Simulation summary

AuCuSn2 (space group P-6m2), (11-20) surface, 8.6 Å film / PBEsol / work function 4.3 eV